formula	space group	theory	result
Cu6Sr4F19	No. 197	r2SCAN	first-neighbor distance r(Cu–F) 1.91 angstrom; first-neighbor distance r(Sr–F) 2.53 angstrom
CmNiPb	Pnma	r2SCAN	first-neighbor distance r(Ni–Pb) 2.66 angstrom; dNN(Cm–Ni) 2.95 angstrom
SnCe2O2	No. 139	r2SCAN	first-neighbor distance r(Ce–O) 2.32 angstrom; first-neighbor distance r(Ce–Sn) 3.57 angstrom
Sn5Ga3	No. 65	r2SCAN	first-neighbor distance r(Ga–Sn) 2.93 angstrom; minimum Sn–Sn interatomic distance 3.22 angstrom
Rb2SbOF5	I4mm	r2SCAN	first-neighbor distance r(Sb–O) 1.84 angstrom; first-neighbor distance r(Sb–F) 1.95 angstrom; first-neighbor distance r(Rb–F) 3.03 angstrom
GaPtScY	No. 38	r2SCAN	first-neighbor distance r(Pt–Ga) 2.71 angstrom; first-neighbor distance r(Sc–Ga) 2.88 angstrom; first-neighbor distance r(Y–Pt) 2.91 angstrom
AlGa2AgLa	No. 119	r2SCAN	minimum Ga–Ga interatomic distance 2.49 angstrom; first-neighbor distance r(Ag–Ga) 2.63 angstrom; first-neighbor distance r(Ga–Al) 2.63 angstrom; first-neighbor distance r(La–Ga) 3.29 angstrom
Zn2SrBaSi2	No. 164	r2SCAN	first-neighbor distance r(Zn–Si) 2.49 angstrom; first-neighbor distance r(Sr–Zn) 3.35 angstrom; first-neighbor distance r(Ba–Si) 3.50 angstrom
OsCa3N3	No. 176	r2SCAN	first-neighbor distance r(Os–N) 1.86 angstrom; first-neighbor distance r(Ca–N) 2.47 angstrom
Y4Ni3Al16	P4/mmm	r2SCAN	first-neighbor distance r(Ni–Al) 2.37 angstrom; minimum Al–Al interatomic distance 2.61 angstrom; first-neighbor distance r(Y–Al) 3.00 angstrom
OsSr2KO5	No. 71	r2SCAN	first-neighbor distance r(Os–O) 1.94 angstrom; first-neighbor distance r(Sr–O) 2.44 angstrom; first-neighbor distance r(K–O) 2.98 angstrom
Ag2SbSeS2	No. 36	r2SCAN+rVV10	first-neighbor distance r(Sb–S) 2.41 angstrom; first-neighbor distance r(Ag–S) 2.49 angstrom; first-neighbor distance r(Sb–Se) 2.53 angstrom